Computed values

| Formula | Space group | Functional | Result |
|---|---|---|---|
| RuAuZn | #129 | DFT-r2SCAN | magnitude of the Au quadrupole coupling constant 115 MHz; highest pure quadrupole resonance frequency of gold 57.6 MHz |
| Sc3Pd2Au2 | #12 | DFT-r2SCAN | magnitude of the Au quadrupole coupling constant 128 MHz; highest pure quadrupole resonance frequency of gold 69.0 MHz |
| RbAuI2Cl2 | #14 | r2SCAN+rVV10 | magnitude of the Au quadrupole coupling constant 127 MHz; highest pure quadrupole resonance frequency of gold 67.2 MHz |
| Ba3Ir4Sn4 | #217 | DFT-r2SCAN | magnitude of the Ir quadrupole coupling constant 39.4 MHz; highest pure quadrupole resonance frequency of iridium 19.7 MHz |
| Zr2IrIn | P4/mmm | DFT-r2SCAN | magnitude of the Ir quadrupole coupling constant 285 MHz; highest pure quadrupole resonance frequency of iridium 142 MHz |
| NiIrSb | P4/nmm | DFT-r2SCAN | magnitude of the Ir quadrupole coupling constant 140 MHz; highest pure quadrupole resonance frequency of iridium 70.0 MHz |
| MgPd8Au2 | #12 | DFT-r2SCAN | magnitude of the Au quadrupole coupling constant 10.7 MHz; highest pure quadrupole resonance frequency of gold 5.81 MHz |
| LaIr2Sn2 | I4/mmm | DFT-r2SCAN | magnitude of the Ir quadrupole coupling constant 126 MHz; highest pure quadrupole resonance frequency of iridium 62.9 MHz |
| SrLa2Ru | #164 | DFT-r2SCAN | magnitude of the La quadrupole coupling constant 25.8 MHz; highest pure quadrupole resonance frequency of lanthanum 5.52 MHz; zz component of the Ru electric-field-gradient tensor in its principal axis system -3.90 ×10²¹ V/m²; EFG asymmetry parameter η at the Ru site 0.00; magnitude of the Ru quadrupole coupling constant 43.4 MHz; highest pure quadrupole resonance frequency of ruthenium 13.0 MHz |
| SrAuIn | #187 | DFT-r2SCAN | magnitude of the Au quadrupole coupling constant 479 MHz; highest pure quadrupole resonance frequency of gold 240 MHz |
| BaIr2Si2 | #70 | DFT-r2SCAN | magnitude of the Ir quadrupole coupling constant 266 MHz; highest pure quadrupole resonance frequency of iridium 147 MHz |
| ThOs2B2 | Fddd | DFT-r2SCAN | magnitude of the Os quadrupole coupling constant 685 MHz; highest pure quadrupole resonance frequency of osmium 346 MHz |
| PdGeIrO6 | #163 | DFT-r2SCAN | magnitude of the Ir quadrupole coupling constant 252 MHz; highest pure quadrupole resonance frequency of iridium 126 MHz |
| CaIrZnSi2 | #119 | DFT-r2SCAN | magnitude of the Ir quadrupole coupling constant 239 MHz; highest pure quadrupole resonance frequency of iridium 119 MHz |
| La4Pd | #87 | DFT-r2SCAN | magnitude of the Pd quadrupole coupling constant 56.8 MHz; highest pure quadrupole resonance frequency of palladium 17.0 MHz |
| Ba2AuIn4Ga3 | #115 | DFT-r2SCAN | magnitude of the Au quadrupole coupling constant 143 MHz; highest pure quadrupole resonance frequency of gold 71.5 MHz |
| Sr2NiIrIn4 | Amm2 | DFT-r2SCAN | magnitude of the Ir quadrupole coupling constant 302 MHz; highest pure quadrupole resonance frequency of iridium 151 MHz |
| Ba4MgIn3 | #123 | DFT-r2SCAN | magnitude of the Mg quadrupole coupling constant 0.253 MHz; highest pure quadrupole resonance frequency of magnesium 0.076 MHz |
| CaIrZn | #12 | DFT-r2SCAN | magnitude of the Ir quadrupole coupling constant 66.3 MHz; highest pure quadrupole resonance frequency of iridium 36.9 MHz |
| KIrPtGe2 | I-4m2 | DFT-r2SCAN | magnitude of the Ir quadrupole coupling constant 252 MHz; highest pure quadrupole resonance frequency of iridium 126 MHz; zz component of the Pt electric-field-gradient tensor in its principal axis system 22.6 ×10²¹ V/m²; EFG asymmetry parameter η at the Pt site 0.00 |
| Co2PaOsO8 | Cmmm | r2SCAN+U | magnitude of the Os quadrupole coupling constant 140 MHz; highest pure quadrupole resonance frequency of osmium 71.2 MHz |
| ZrNi2Au | #119 | DFT-r2SCAN | magnitude of the Au quadrupole coupling constant 6.05 MHz; highest pure quadrupole resonance frequency of gold 3.03 MHz |
| Mn3Ir | #194 | DFT-r2SCAN | magnitude of the Ir quadrupole coupling constant 143 MHz; highest pure quadrupole resonance frequency of iridium 78.8 MHz |
| Fe14RuIr | #65 | DFT-r2SCAN | magnitude of the Ir quadrupole coupling constant 45.2 MHz; highest pure quadrupole resonance frequency of iridium 24.7 MHz |